Calculated properties

formula	symmetry	experiment	theory	result
barium zincate	P3121	-	r²SCAN	conduction-band density of states effective mass 0.40 m₀; electron effective mass in the lightest direction 0.38 m₀; effective electron mass m_n* in the direction of largest mass 0.42 m₀; energy separation to the next conduction band at the CBM 1.59 eV; valence-band DOS effective mass 4.79 m₀; lowest hole effective mass in any crystal direction 3.87 m₀
ordered BiI0.5Br0.5	C2/m	-	r2SCAN+rVV10	conduction-band density of states effective mass 0.20 m₀; electron effective mass in the lightest direction 0.15 m₀; effective electron mass m_n* in the direction of largest mass 0.30 m₀; energy separation to the next conduction band at the CBM 0.26 eV; valence-band DOS effective mass 0.42 m₀; lowest hole effective mass in any crystal direction 0.26 m₀
strontium tin nitride SrSnN2	I-42d	-	r²SCAN	conduction-band density of states effective mass 0.26 m₀; electron effective mass in the lightest direction 0.22 m₀; effective electron mass m_n* in the direction of largest mass 0.30 m₀; energy separation to the next conduction band at the CBM 2.68 eV; valence-band DOS effective mass 1.45 m₀; lowest hole effective mass in any crystal direction 0.45 m₀
LiSrN	P42/mmc	-	r2SCAN+rVV10	conduction-band density of states effective mass 0.28 m₀; electron effective mass in the lightest direction 0.21 m₀; effective electron mass m_n* in the direction of largest mass 0.33 m₀; energy separation to the next conduction band at the CBM 1.61 eV; valence-band DOS effective mass 1.84 m₀; lowest hole effective mass in any crystal direction 0.86 m₀
bismuth triiodide	C2/m	-	r2SCAN+D4	conduction-band density of states effective mass 1.15 m₀; smallest vertical gap to the next band up among states near the conduction band edge 0.07 eV; electron effective mass in the lightest direction 0.23 m₀; effective electron mass m_n* in the direction of largest mass 2.44 m₀; energy separation to the next conduction band at the CBM 0.31 eV; valence-band DOS effective mass 3.36 m₀
silver copper gallium selenide AgCuGa2Se4	I-4	-	r²SCAN	conduction-band density of states effective mass 0.09 m₀; electron effective mass in the lightest direction 0.09 m₀; effective electron mass m_n* in the direction of largest mass 0.10 m₀; energy separation to the next conduction band at the CBM 1.90 eV; valence-band DOS effective mass 0.84 m₀; lowest hole effective mass in any crystal direction 0.48 m₀
lanthanum magnesium oxide La2MgO4	Cmce	-	r2SCAN+rVV10	conduction-band density of states effective mass 0.97 m₀; electron effective mass in the lightest direction 0.65 m₀; effective electron mass m_n* in the direction of largest mass 1.65 m₀; energy separation to the next conduction band at the CBM 0.92 eV; valence-band DOS effective mass 5.17 m₀; lowest hole effective mass in any crystal direction 1.40 m₀
sodium vanadium selenide Na3VSe4	I-43m	-	r²SCAN	conduction-band density of states effective mass 1.704 m₀; electron effective mass in the lightest direction 1.09 m₀; effective electron mass m_n* in the direction of largest mass 1.09 m₀; energy separation to the next conduction band at the CBM 0.00 eV; valence-band DOS effective mass 1.643 m₀; lowest hole effective mass in any crystal direction 0.747 m₀
In3AsTe2Br2	P3m1	-	r2SCAN+rVV10	conduction-band density of states effective mass 0.17 m₀; electron effective mass in the lightest direction 0.10 m₀; effective electron mass m_n* in the direction of largest mass 0.59 m₀; energy separation to the next conduction band at the CBM 0.66 eV; valence-band DOS effective mass 1.79 m₀; lowest hole effective mass in any crystal direction 0.64 m₀
lutetium cadmium selenide Lu2CdSe4	Fd-3m	-	r2SCAN+rVV10	conduction-band density of states effective mass 0.20 m₀; electron effective mass in the lightest direction 0.21 m₀; effective electron mass m_n* in the direction of largest mass 0.21 m₀; energy separation to the next conduction band at the CBM 1.33 eV; valence-band DOS effective mass 1.92 m₀; lowest hole effective mass in any crystal direction 0.78 m₀
yttrium silver selenide YAgSe2	P-421m	-	r²SCAN	conduction-band density of states effective mass 0.41 m₀; electron effective mass in the lightest direction 0.37 m₀; effective electron mass m_n* in the direction of largest mass 0.47 m₀; energy separation to the next conduction band at the CBM 0.31 eV; valence-band DOS effective mass 0.57 m₀; lowest hole effective mass in any crystal direction 0.58 m₀
strontium cadmium tin oxide SrCdSn2O6	R3	-	r²SCAN	conduction-band density of states effective mass 0.25 m₀; electron effective mass in the lightest direction 0.25 m₀; effective electron mass m_n* in the direction of largest mass 0.25 m₀; energy separation to the next conduction band at the CBM 3.12 eV; valence-band DOS effective mass 7.03 m₀; lowest hole effective mass in any crystal direction 2.83 m₀
germanium telluride	Pnma	GeTe (R3m): hole mass = 0.3 m_e (2e+20 carriers per cm³, density-of-states)	r2SCAN+rVV10	conduction-band density of states effective mass 0.80 m₀; electron effective mass in the lightest direction 0.09 m₀; effective electron mass m_n* in the direction of largest mass 1.59 m₀; energy separation to the next conduction band at the CBM 1.92 eV; valence-band DOS effective mass 0.50 m₀; lowest hole effective mass in any crystal direction 0.16 m₀
SrSc2Po4	P2/c	-	r2SCAN+rVV10	conduction-band density of states effective mass 1.50 m₀; electron effective mass in the lightest direction 0.45 m₀; effective electron mass m_n* in the direction of largest mass 0.89 m₀; energy separation to the next conduction band at the CBM 0.00 eV; valence-band DOS effective mass 0.44 m₀; lowest hole effective mass in any crystal direction 0.19 m₀
chromium germanium telluride	R-3	-	r2SCAN+rVV10	conduction-band density of states effective mass 0.94 m₀; electron effective mass in the lightest direction 0.35 m₀; effective electron mass m_n* in the direction of largest mass 0.79 m₀; energy separation to the next conduction band at the CBM 0.77 eV; valence-band DOS effective mass 1.82 m₀; lowest hole effective mass in any crystal direction 0.44 m₀
Tl2Pb2Ge2O7	P-3m1	-	r²SCAN	conduction-band density of states effective mass 0.77 m₀; electron effective mass in the lightest direction 0.45 m₀; effective electron mass m_n* in the direction of largest mass 0.60 m₀; energy separation to the next conduction band at the CBM 1.66 eV; valence-band DOS effective mass 5.22 m₀; lowest hole effective mass in any crystal direction 1.68 m₀
marshite (copper(I) iodide)	-	electron mass = 0.33 m_e (weighted average over directions), hole mass = 1.4 m_e (from emission band temperature shift, exciton-electron collision emission)	r2SCAN+rVV10	conduction-band density of states effective mass 0.18 m₀; electron effective mass in the lightest direction 0.19 m₀; effective electron mass m_n* in the direction of largest mass 0.19 m₀; energy separation to the next conduction band at the CBM 3.51 eV; valence-band DOS effective mass 2.16 m₀; lowest hole effective mass in any crystal direction 0.79 m₀
magnesium gallium oxide Mg2Ga2O5	P21	-	r²SCAN	conduction-band density of states effective mass 0.37 m₀; electron effective mass in the lightest direction 0.37 m₀; effective electron mass m_n* in the direction of largest mass 0.38 m₀; energy separation to the next conduction band at the CBM 3.12 eV; valence-band DOS effective mass 16.95 m₀; lowest hole effective mass in any crystal direction 7.82 m₀
La2GeI2	R-3m	-	r²SCAN	conduction-band density of states effective mass 2.53 m₀; electron effective mass in the lightest direction 0.32 m₀; energy separation to the next conduction band at the CBM 1.64 eV; valence-band DOS effective mass 6.48 m₀; lowest hole effective mass in any crystal direction 0.83 m₀; largest principal effective mass of holes 15.17 m₀
KCu2NbS4	Ama2	-	r2SCAN+rVV10	conduction-band density of states effective mass 5.21 m₀; electron effective mass in the lightest direction 1.47 m₀; effective electron mass m_n* in the direction of largest mass 27.28 m₀; energy separation to the next conduction band at the CBM 0.34 eV; valence-band DOS effective mass 2.10 m₀; lowest hole effective mass in any crystal direction 0.68 m₀
ordered Ba0.5Ca0.5Te	R-3m	-	r2SCAN+rVV10	conduction-band density of states effective mass 0.96 m₀; electron effective mass in the lightest direction 0.37 m₀; effective electron mass m_n* in the direction of largest mass 0.38 m₀; energy separation to the next conduction band at the CBM 2.53 eV; valence-band DOS effective mass 0.57 m₀; lowest hole effective mass in any crystal direction 0.45 m₀
CdSn9Sb2O24	P2	-	r²SCAN	conduction-band density of states effective mass 0.22 m₀; electron effective mass in the lightest direction 0.21 m₀; effective electron mass m_n* in the direction of largest mass 0.23 m₀; energy separation to the next conduction band at the CBM 1.44 eV; valence-band DOS effective mass 5.92 m₀; lowest hole effective mass in any crystal direction 1.74 m₀
thallium nickel manganese oxide Tl2NiMnO6	R3	-	r2SCAN+U	conduction-band density of states effective mass 0.21 m₀; smallest vertical gap to the next band up among states near the conduction band edge 1.42 eV; electron effective mass in the lightest direction 0.25 m₀; effective electron mass m_n* in the direction of largest mass 0.36 m₀; energy separation to the next conduction band at the CBM 2.11 eV; valence-band DOS effective mass 3.93 m₀
ThFeAsN	P4/nmm	-	r²SCAN	conduction-band density of states effective mass 0.90 m₀; electron effective mass in the lightest direction 0.54 m₀; effective electron mass m_n* in the direction of largest mass 2.09 m₀; energy separation to the next conduction band at the CBM 0.85 eV; valence-band DOS effective mass 1.49 m₀; lowest hole effective mass in any crystal direction 0.45 m₀
sodium chromium selenide Na2CrSe2	Ibam	-	r2SCAN+rVV10	conduction-band density of states effective mass 8.43 m₀; electron effective mass in the lightest direction 2.30 m₀; effective electron mass m_n* in the direction of largest mass 13 m₀; energy separation to the next conduction band at the CBM 0.29 eV; valence-band DOS effective mass 5.10 m₀; lowest hole effective mass in any crystal direction 3.63 m₀
GaGeSe	P-3m1	-	r²SCAN	conduction-band density of states effective mass 0.10 m₀; electron effective mass in the lightest direction 0.08 m₀; effective electron mass m_n* in the direction of largest mass 0.13 m₀; energy separation to the next conduction band at the CBM 1.26 eV; valence-band DOS effective mass 1.55 m₀; lowest hole effective mass in any crystal direction 0.34 m₀
BaCu2S2	I4/mmm	-	r²SCAN	conduction-band density of states effective mass 0.48 m₀; electron effective mass in the lightest direction 0.23 m₀; effective electron mass m_n* in the direction of largest mass 2.89 m₀; energy separation to the next conduction band at the CBM 1.22 eV; valence-band DOS effective mass 3.92 m₀; lowest hole effective mass in any crystal direction 1.19 m₀
iron thiogallate	P-3m1	-	r²SCAN	conduction-band density of states effective mass 8.89 m₀; electron effective mass in the lightest direction 6.95 m₀; effective electron mass m_n* in the direction of largest mass 12.41 m₀; energy separation to the next conduction band at the CBM 0.00 eV; valence-band DOS effective mass 10.39 m₀; lowest hole effective mass in any crystal direction 5.81 m₀
Tl2HfSnSe4	C2/c	-	r2SCAN+rVV10	conduction-band density of states effective mass 0.32 m₀; electron effective mass in the lightest direction 0.20 m₀; effective electron mass m_n* in the direction of largest mass 0.47 m₀; energy separation to the next conduction band at the CBM 0.84 eV; valence-band DOS effective mass 0.38 m₀; lowest hole effective mass in any crystal direction 0.25 m₀
thallium barium bismuth sulfide TlBa2BiS4	Cmmm	-	r2SCAN+rVV10	conduction-band density of states effective mass 0.33 m₀; electron effective mass in the lightest direction 0.15 m₀; effective electron mass m_n* in the direction of largest mass 1.23 m₀; energy separation to the next conduction band at the CBM 0.73 eV; valence-band DOS effective mass 0.30 m₀; lowest hole effective mass in any crystal direction 0.25 m₀
mullite-type Bi2Al4O9	-	-	r²SCAN	conduction-band density of states effective mass 0.64 m₀; electron effective mass in the lightest direction 0.46 m₀; effective electron mass m_n* in the direction of largest mass 1.19 m₀; energy separation to the next conduction band at the CBM 1.13 eV; valence-band DOS effective mass 2.86 m₀; lowest hole effective mass in any crystal direction 0.93 m₀
barium copper phosphide BaCuP	P213	-	r2SCAN+rVV10	conduction-band density of states effective mass 2.68 m₀; electron effective mass in the lightest direction 0.61 m₀; effective electron mass m_n* in the direction of largest mass 0.61 m₀; energy separation to the next conduction band at the CBM 0.07 eV; valence-band DOS effective mass 5.81 m₀; lowest hole effective mass in any crystal direction 1.18 m₀